Crystal	Space group	System	Theory	Remark	Surface energy σ [J m⁻²]
Ba$_{4}$Pd$_{6}$Sb$_{17}$(310) slab	I$\bar{4}$3m	-	r2SCAN	perhaps lowered by a distortion	0.15
Cs4Fe3AuAl3H18	P-1	(1-40) surface, no spin	r²SCAN+rVV10	-	0.24
scheelite-type RbTcO$_{4}$(001) slab	-	-	r2SCAN	-	0.17
Fe2CoAs2P4	P-1	(10-1) surface, no spin	r2SCAN	-	1.61
Zr$_{5}$Si$_{4}$(111) slab	P4$_{1}$2$_{1}$2	-	r2SCAN	-	2.05
TiWC2	R-3m	(10-14) surface	r2SCAN	-	1.49
Pt2GeP2S	Pc	(100) surface	r2SCAN	may be polar	1.16
Si$_{2}$B$_{7}$P$_{7}$(02$\bar{2}$1) slab	R3m	-	r2SCAN	may be polar	1.75